r2SCAN-D4//rev-vdW-DF2 predicts that solid-state Au(PF3)Cl (molecular crystal, space group Pnma, 4 formula units per primitive cell) (remark: the same calculation in rev-vdW-DF2 missed its lab check on differences between like compounds; melting and decomposition are ignored) has a log10 of the 0 °C saturation vapor pressure in Pa of -1.9, a log10 of the 25 °C saturation vapor pressure in Pa of -0.5, a log10 of the 50 °C saturation vapor pressure in Pa of 0.6, a log10 of the 100 °C saturation vapor pressure in Pa of 2.4 and a temperature for a sublimation pressure of 1 Torr of 363 K.